Relaxed structures from a DFT study of Si on Ga's site at the P core of the 90° Shockley partial in GaP (F-43m)

They can include metastable forms and reference structures, such as a clean host or a free molecule. Learned potentials proposed many of the starting structures, and made any amorphous part.

The defect in the dipole's cell (Ga287P288Si, net moment 1 μB), relaxed in r2SCAN:
576
Lattice="18.8726 -18.9398 0.0166 21.1277 18.9398 -0.0294 0 0 15.4207" pbc="T T T"
Ga 21.845 -15.378 0.01
P 21.748 -13.014 0.008
Ga 17.305 -12.22 0.009
P 10.556 -9.865 0.017
P 17.278 -9.854 0.007
P 23.92 -9.839 0.006
Ga 19.509 -9.069 0.008
Ga 26.132 -9.074 0.004
P 19.553 -6.706 0.006
P 26.157 -6.719 0.015
Ga 8.265 -5.877 0.014
Ga 15.1 -5.9 0.002
Ga 21.781 -5.911 0.005
Ga 28.355 -5.935 0.025
P 21.886 -3.551 0.011
P 28.438 -3.587 0.028
P 8.175 -3.516 0.011
P 15.225 -3.539 0
Ga 3.657 -2.755 0.009
Ga 17.493 -2.755 0.006
Ga 24.106 -2.744 0.011
P 17.825 -0.406 0.007
Ga 1.053 0.399 0.009
Ga 7.591 0.39 0.048
Ga 20.054 0.405 -0.004
P 27.08 2.711 -0.012
P 34.079 2.714 -0.006
P 20.333 2.759 0.004
P 13.811 2.889 -0.003
Ga 16.004 3.605 0.005
Ga 22.575 3.559 0.003
P 29.426 5.841 0.023
P 16.074 5.948 0.009
P 22.682 5.921 0.003
Ga 18.28 6.72 0.002
Ga 24.924 6.702 0.005
Ga 31.669 6.678 -0.007
P 18.297 9.073 0.002
P 24.956 9.069 -0.002
Ga 13.878 9.812 0.021
Ga 20.507 9.867 -0.006
Ga 27.193 9.861 0.006
P 20.463 12.228 -0.014
P 27.165 12.232 -0.009
Ga 16.039 12.947 -0.018
Ga 22.68 13.02 -0.016
P 3.299 -0.4 0.064
Ga 29.392 3.439 0.07
P 13.832 12.157 0.051
Ga 30.658 -2.883 0.205
Ga 13.385 0.589 0.236
P 31.247 -0.594 0.696
Ga 11.161 0.584 1.295
P 33.312 -0.598 1.619
P 11.771 -3.428 1.79
P 10.551 2.832 1.827
P 16.324 -16.169 1.927
Ga 18.541 -15.369 1.935
P 18.428 -13.01 1.934
P 25.039 -12.982 1.915
Ga 13.91 -12.254 1.935
Ga 20.645 -12.224 1.934
P 13.909 -9.867 1.931
P 20.613 -9.862 1.933
P 27.217 -9.861 1.921
Ga 16.154 -9.068 1.937
Ga 22.825 -9.067 1.936
Ga 29.434 -9.137 1.931
Ga 9.439 -9.03 1.948
P 29.429 -6.803 1.924
P 16.198 -6.696 1.941
P 22.858 -6.71 1.935
P 9.451 -6.632 1.936
Ga 18.445 -5.913 1.937
Ga 25.069 -5.927 1.94
Ga 11.711 -5.815 1.873
P 25.164 -3.57 1.931
P 4.825 -3.53 1.944
P 18.565 -3.55 1.947
Ga 33.749 -2.913 1.917
Ga 27.375 -2.804 1.946
Ga 14.122 -2.696 1.908
Ga 20.808 -2.748 1.938
P 21.097 -0.394 1.939
P 27.662 -0.45 1.872
Ga 23.343 0.412 1.905
Ga 37.769 0.414 1.887
P 4.07 2.763 1.919
P 17.04 2.759 1.933
P 23.683 2.761 1.929
Ga 32.83 3.431 1.92
Ga 25.969 3.523 1.927
Ga 6.239 3.609 1.889
Ga 19.254 3.554 1.936
Ga 12.711 3.676 1.899
P 32.79 5.836 1.913
P 19.36 5.917 1.931
P 26.049 5.897 1.931
P 12.757 6.008 1.922
Ga 8.365 6.738 1.877
Ga 14.977 6.715 1.934
Ga 21.58 6.715 1.93
P 14.981 9.059 1.946
P 21.613 9.079 1.925
P 28.335 9.06 1.933
Ga 17.186 9.844 1.929
Ga 23.84 9.872 1.925
P 17.14 12.197 1.92
P 23.81 12.238 1.916
Ga 19.341 13.001 1.912
Ga 26.041 13.044 1.92
P 19.238 15.36 1.899
Ga 21.43 16.168 1.898
P 21.115 18.53 1.901
Ga 31.625 -6.049 2.03
Ga 7.058 -2.684 1.977
P 14.631 -0.38 1.983
Ga 4.448 0.406 1.976
Ga 16.828 0.395 1.96
Ga 28.309 6.665 1.955
P 6.734 -0.328 2.099
P 30.482 2.645 2.05
P 31.587 -3.715 2.151
Ga 29.832 0.356 2.328
P 11.313 -0.348 3.523
P 36.604 -0.413 3.745
Ga 34.308 0.388 3.684
P 12.816 -6.632 3.834
Ga 10.755 -2.643 3.769
P 24.381 -0.404 3.843
Ga 1.077 0.404 3.837
Ga 26.595 0.38 3.767
P 34.051 2.736 3.823
P 13.737 2.773 3.818
P 7.279 2.889 3.838
Ga 36.299 3.553 3.816
Ga 9.476 3.655 3.771
P 9.465 5.996 3.798
Ga 31.676 6.675 3.849
P 24.976 9.089 3.85
P 20.45 12.215 3.842
P 27.22 12.288 3.843
Ga 22.667 13.009 3.84
P 22.554 15.369 3.828
Ga 18.127 16.172 3.814
P 19.649 -16.175 3.86
Ga 21.854 -15.378 3.866
P 15.068 -13.023 3.857
P 21.744 -13.021 3.862
Ga 17.302 -12.228 3.859
Ga 23.947 -12.23 3.857
P 10.559 -9.867 3.87
P 17.279 -9.863 3.86
P 23.907 -9.877 3.859
Ga 19.508 -9.075 3.861
Ga 26.112 -9.112 3.852
Ga 12.793 -9.026 3.852
P 26.118 -6.773 3.86
P 19.549 -6.712 3.862
Ga 28.333 -6.082 3.863
Ga 15.084 -5.872 3.869
Ga 21.771 -5.912 3.861
Ga 8.338 -5.772 3.87
P 28.328 -3.766 3.853
P 21.891 -3.553 3.861
P 34.842 -3.619 3.859
P 15.177 -3.502 3.879
P 8.357 -3.358 3.873
Ga 3.636 -2.766 3.861
Ga 24.114 -2.759 3.856
Ga 17.467 -2.74 3.874
P 3.302 -0.406 3.861
P 17.809 -0.391 3.93
Ga 13.521 0.391 3.891
Ga 20.055 0.405 3.893
P 27.069 2.713 3.88
P 20.342 2.761 3.863
Ga 15.948 3.543 3.854
Ga 22.584 3.562 3.857
P 16.042 5.905 3.86
P 22.693 5.927 3.856
P 29.425 5.854 3.911
Ga 11.668 6.747 3.852
Ga 18.255 6.693 3.856
Ga 24.936 6.714 3.856
P 11.662 9.085 3.858
P 18.282 9.052 3.853
Ga 13.884 9.802 3.881
Ga 20.493 9.854 3.851
Ga 27.219 9.898 3.853
P 13.865 12.138 3.914
Ga 16.046 12.964 3.856
Ga 29.397 3.462 3.972
Ga 30.445 -2.917 4.079
Ga 7.727 0.581 4.098
P 29.875 -0.614 4.613
Ga 9.945 0.576 5.165
P 27.815 -0.6 5.531
P 33.44 -0.463 5.657
Ga 37.731 0.402 5.689
P 10.519 2.825 5.682
Ga 8.369 6.731 5.74
P 19.236 15.37 5.746
P 21.12 18.541 5.727
P 16.301 -16.177 5.777
Ga 18.527 -15.38 5.786
P 18.42 -13.018 5.79
P 25.038 -12.981 5.797
Ga 13.947 -12.213 5.786
Ga 20.639 -12.231 5.79
P 20.607 -9.868 5.791
P 27.219 -9.862 5.778
P 13.928 -9.84 5.777
Ga 16.17 -9.058 5.787
Ga 22.818 -9.075 5.784
Ga 29.43 -9.116 5.805
Ga 9.44 -9.031 5.797
P 29.429 -6.779 5.825
P 16.214 -6.693 5.785
P 22.848 -6.72 5.79
P 9.45 -6.635 5.796
Ga 25.06 -5.952 5.782
Ga 18.459 -5.911 5.792
Ga 11.708 -5.818 5.78
P 4.802 -3.556 5.782
P 18.584 -3.552 5.789
P 25.137 -3.602 5.791
P 11.758 -3.426 5.779
Ga 27.345 -2.903 5.761
Ga 33.738 -2.826 5.768
Ga 7.02 -2.699 5.782
Ga 14.079 -2.676 5.828
Ga 20.828 -2.75 5.792
P 21.151 -0.398 5.802
Ga 4.293 0.397 5.819
Ga 16.669 0.405 5.847
Ga 23.382 0.418 5.789
P 4.064 2.767 5.782
P 17.018 2.758 5.789
P 23.679 2.769 5.791
Ga 19.245 3.547 5.785
Ga 25.948 3.543 5.787
Ga 32.92 3.541 5.792
Ga 6.242 3.61 5.788
Ga 12.718 3.583 5.754
P 12.745 5.943 5.771
P 19.354 5.912 5.784
P 26.044 5.912 5.79
P 32.843 5.909 5.774
Ga 14.961 6.69 5.79
Ga 21.577 6.707 5.782
Ga 28.297 6.696 5.814
P 14.977 9.038 5.804
P 21.61 9.071 5.778
P 28.33 9.08 5.789
Ga 17.184 9.828 5.781
Ga 23.838 9.86 5.776
P 17.145 12.181 5.777
P 23.802 12.225 5.766
Ga 19.341 13.007 5.768
Ga 26.03 13.025 5.765
Ga 21.431 16.177 5.752
Ga 31.636 -6.043 5.852
P 31.611 -3.706 5.918
P 6.48 -0.383 5.856
P 14.376 -0.322 5.949
P 30.687 2.699 5.907
Ga 31.299 0.403 6.175
P 9.793 -0.373 7.373
Ga 10.401 -2.667 7.617
P 36.745 -0.421 7.648
Ga 26.86 0.372 7.632
Ga 34.54 0.372 7.552
Ga 9.492 3.626 7.626
P 19.64 -16.175 7.716
Ga 21.845 -15.378 7.72
P 15.074 -13.011 7.717
P 21.748 -13.013 7.718
Ga 17.307 -12.219 7.72
Ga 23.944 -12.19 7.711
P 10.56 -9.858 7.727
P 17.281 -9.852 7.72
P 23.92 -9.838 7.713
Ga 19.512 -9.066 7.72
Ga 26.133 -9.073 7.7
Ga 12.803 -9.049 7.709
P 12.844 -6.671 7.688
P 19.56 -6.702 7.726
P 26.159 -6.717 7.712
Ga 8.265 -5.877 7.724
Ga 15.103 -5.897 7.714
Ga 21.79 -5.907 7.726
Ga 28.359 -5.939 7.735
P 28.447 -3.586 7.727
P 34.841 -3.648 7.68
P 8.175 -3.516 7.722
P 15.228 -3.537 7.71
P 21.905 -3.544 7.724
Ga 3.657 -2.755 7.72
Ga 17.497 -2.752 7.719
Ga 24.133 -2.745 7.715
P 17.832 -0.404 7.72
P 24.548 -0.403 7.655
Ga 1.052 0.4 7.72
Ga 20.065 0.405 7.711
P 27.115 2.723 7.689
P 34.081 2.713 7.702
P 7.332 2.777 7.694
P 20.335 2.761 7.715
P 13.809 2.889 7.706
Ga 16.002 3.607 7.716
Ga 22.577 3.561 7.716
Ga 36.306 3.565 7.69
P 22.683 5.922 7.714
P 29.432 5.862 7.735
P 9.46 5.97 7.662
P 16.072 5.95 7.718
Ga 11.666 6.723 7.699
Ga 18.278 6.722 7.712
Ga 24.926 6.701 7.718
Ga 31.677 6.688 7.705
P 11.658 9.073 7.715
P 18.296 9.075 7.711
P 24.956 9.068 7.709
Ga 13.88 9.802 7.733
Ga 20.506 9.868 7.705
Ga 27.193 9.863 7.717
P 20.463 12.229 7.695
P 27.165 12.233 7.701
Ga 16.04 12.945 7.701
Ga 22.679 13.021 7.694
P 22.567 15.381 7.683
Ga 18.131 16.151 7.676
P 3.298 -0.4 7.775
Ga 7.591 0.39 7.759
Ga 29.42 3.471 7.787
P 13.837 12.144 7.77
Ga 30.675 -2.892 7.898
Ga 13.382 0.59 7.947
P 31.284 -0.604 8.379
Ga 11.159 0.584 9.007
P 33.33 -0.604 9.325
P 11.771 -3.427 9.499
P 10.55 2.831 9.537
P 16.323 -16.168 9.638
Ga 18.541 -15.367 9.645
P 18.431 -13.008 9.645
P 25.039 -12.979 9.625
Ga 13.914 -12.251 9.646
Ga 20.649 -12.22 9.645
P 13.912 -9.864 9.642
P 20.621 -9.857 9.646
P 27.214 -9.862 9.625
Ga 16.157 -9.065 9.648
Ga 22.834 -9.062 9.644
P 9.451 -6.631 9.647
Ga 25.096 -5.906 9.63
Ga 11.711 -5.814 9.584
Ga 33.771 -2.919 9.619
Ga 14.122 -2.696 9.617
Ga 20.823 -2.742 9.647
P 27.74 -0.463 9.627
P 21.15 -0.391 9.633
Ga 23.421 0.406 9.6
Ga 37.758 0.413 9.593
P 4.07 2.765 9.63
P 17.04 2.76 9.642
P 23.7 2.759 9.632
Ga 32.834 3.435 9.63
Ga 25.985 3.513 9.646
Ga 6.239 3.61 9.6
Ga 19.255 3.556 9.645
Ga 12.713 3.669 9.611
P 32.796 5.84 9.623
P 19.36 5.918 9.64
P 26.057 5.891 9.638
P 12.763 5.999 9.637
Ga 8.366 6.732 9.586
Ga 14.981 6.712 9.646
Ga 21.581 6.715 9.641
P 21.613 9.08 9.635
P 28.336 9.063 9.645
Ga 17.191 9.843 9.64
Ga 23.841 9.872 9.635
P 17.148 12.197 9.633
P 23.81 12.239 9.626
Ga 19.347 13.004 9.624
Ga 26.041 13.044 9.631
P 19.235 15.362 9.607
Ga 21.428 16.17 9.608
P 21.109 18.532 9.61
Ga 29.425 -9.142 9.666
Ga 9.44 -9.028 9.66
P 29.393 -6.771 9.718
P 16.201 -6.692 9.653
P 22.885 -6.703 9.658
Ga 31.642 -6.063 9.747
Ga 18.449 -5.909 9.651
P 25.182 -3.555 9.65
P 4.824 -3.529 9.655
P 18.575 -3.545 9.656
Ga 27.401 -2.815 9.653
Ga 7.057 -2.684 9.688
P 14.632 -0.38 9.69
Ga 4.447 0.407 9.687
Ga 16.829 0.396 9.668
Ga 28.313 6.669 9.671
P 14.987 9.056 9.657
P 31.619 -3.748 9.824
P 6.733 -0.328 9.809
P 30.497 2.656 9.753
Ga 29.943 0.349 10.036
P 11.313 -0.349 11.233
Ga 34.302 0.383 11.407
P 12.815 -6.632 11.544
Ga 10.754 -2.643 11.479
P 36.602 -0.413 11.457
Ga 1.073 0.407 11.546
P 34.047 2.732 11.536
P 13.741 2.767 11.527
P 7.279 2.889 11.549
Ga 36.295 3.55 11.529
Ga 9.476 3.653 11.482
P 9.466 5.995 11.508
P 22.552 15.371 11.538
Ga 18.128 16.172 11.526
P 19.652 -16.169 11.571
Ga 21.858 -15.371 11.577
P 15.068 -13.024 11.568
P 21.754 -13.009 11.572
Ga 17.302 -12.227 11.571
Ga 23.959 -12.215 11.568
P 10.56 -9.869 11.58
P 17.281 -9.862 11.571
P 23.927 -9.85 11.571
Ga 19.511 -9.072 11.572
Ga 26.145 -9.111 11.564
Ga 12.793 -9.026 11.562
P 19.557 -6.709 11.573
P 26.198 -6.732 11.576
Si 28.341 -6.022 11.584
Ga 15.082 -5.871 11.578
Ga 21.78 -5.905 11.573
Ga 8.337 -5.772 11.581
P 28.368 -3.777 11.594
P 34.844 -3.62 11.573
P 15.178 -3.501 11.587
P 21.901 -3.547 11.572
P 8.357 -3.359 11.583
Ga 3.634 -2.764 11.571
Ga 17.469 -2.737 11.58
Ga 24.124 -2.746 11.578
P 3.299 -0.405 11.57
P 17.821 -0.39 11.629
P 24.42 -0.399 11.558
Ga 13.523 0.386 11.6
Ga 20.074 0.404 11.584
Ga 26.662 0.354 11.563
P 27.078 2.705 11.595
P 20.347 2.761 11.567
Ga 15.95 3.542 11.564
Ga 22.591 3.556 11.564
P 29.428 5.848 11.621
P 16.046 5.904 11.572
P 22.696 5.923 11.562
Ga 11.672 6.734 11.563
Ga 18.258 6.692 11.567
Ga 24.939 6.71 11.563
Ga 31.676 6.672 11.561
P 11.672 9.075 11.569
P 18.285 9.051 11.564
P 24.977 9.087 11.558
Ga 13.896 9.796 11.595
Ga 20.496 9.855 11.562
Ga 27.219 9.898 11.565
P 13.876 12.132 11.628
P 20.455 12.216 11.553
P 27.219 12.288 11.554
Ga 16.058 12.966 11.567
Ga 22.67 13.011 11.55
Ga 30.544 -2.916 11.745
Ga 29.399 3.452 11.681
Ga 7.727 0.581 11.809
P 30.055 -0.667 12.159
Ga 9.945 0.576 12.875
P 27.815 -0.54 13.387
P 33.475 -0.464 13.401
Ga 37.729 0.401 13.404
P 10.52 2.823 13.393
P 21.119 18.542 13.438
P 16.301 -16.176 13.488
Ga 18.527 -15.379 13.496
P 18.422 -13.016 13.5
P 25.038 -12.978 13.508
Ga 13.941 -12.22 13.496
Ga 20.642 -12.227 13.501
P 20.613 -9.864 13.5
P 27.218 -9.864 13.497
P 13.925 -9.845 13.487
Ga 16.167 -9.06 13.496
Ga 22.826 -9.069 13.498
Ga 29.424 -9.122 13.493
Ga 9.439 -9.033 13.507
P 16.209 -6.695 13.492
P 22.872 -6.713 13.492
P 29.396 -6.749 13.462
P 9.449 -6.637 13.506
Ga 31.645 -6.022 13.549
Ga 18.453 -5.912 13.498
Ga 25.082 -5.921 13.52
Ga 11.706 -5.818 13.49
P 4.801 -3.556 13.491
P 18.579 -3.553 13.496
P 25.152 -3.582 13.511
P 11.758 -3.427 13.489
Ga 27.352 -2.823 13.512
Ga 33.749 -2.824 13.491
Ga 7.02 -2.699 13.492
Ga 14.08 -2.676 13.537
Ga 20.822 -2.749 13.499
P 21.14 -0.399 13.503
Ga 4.293 0.398 13.528
Ga 16.675 0.403 13.55
Ga 23.37 0.413 13.493
P 4.064 2.768 13.492
P 17.021 2.756 13.498
P 23.679 2.765 13.499
Ga 19.249 3.544 13.492
Ga 25.95 3.543 13.499
Ga 32.903 3.524 13.504
Ga 6.242 3.611 13.498
Ga 12.722 3.574 13.463
P 12.752 5.933 13.477
P 19.356 5.91 13.494
P 26.043 5.912 13.498
P 32.838 5.897 13.485
Ga 8.371 6.724 13.452
Ga 14.965 6.689 13.501
Ga 21.58 6.704 13.49
Ga 28.297 6.69 13.524
P 14.982 9.038 13.519
P 21.611 9.069 13.487
P 28.33 9.075 13.499
Ga 17.189 9.828 13.492
Ga 23.839 9.859 13.485
P 17.153 12.181 13.486
P 23.802 12.224 13.476
Ga 19.347 13.008 13.478
Ga 26.03 13.025 13.475
P 19.234 15.372 13.46
Ga 21.43 16.178 13.463
P 31.617 -3.697 13.643
P 6.48 -0.383 13.565
P 30.674 2.665 13.614
P 14.381 -0.324 13.656
Ga 31.304 0.36 13.838
P 9.793 -0.373 15.083
Ga 10.401 -2.667 15.327
Ga 26.722 0.357 15.303
Ga 34.553 0.377 15.286
Ga 9.493 3.625 15.336
P 19.64 -16.175 15.426
P 15.072 -13.012 15.427
Ga 23.943 -12.191 15.425
Ga 12.799 -9.053 15.418
P 12.841 -6.674 15.398
P 34.839 -3.647 15.405
P 24.437 -0.401 15.411
P 36.753 -0.421 15.371
P 7.332 2.777 15.404
Ga 36.303 3.565 15.401
P 9.461 5.97 15.374
Ga 11.667 6.723 15.394
P 11.66 9.072 15.401
P 22.568 15.381 15.392
Ga 18.13 16.151 15.394
